Ti3Mn (space group No. 225) | r²SCAN | max. atomic moment 3.39 μ_B | magnetisation μ_0M 0.22 T | absolute DOS spin polarization at E_F 74 %
HfV47N24 (space group Cm) | r²SCAN | bulk modulus B_0 284 GPa
Ru2AlGe (space group Fm-3m) | r²SCAN | bulk modulus B_0 234 GPa
MgCd11Zn4Se16 (space group I-42m) | r2SCAN+rVV10 | bulk modulus B_0 57 GPa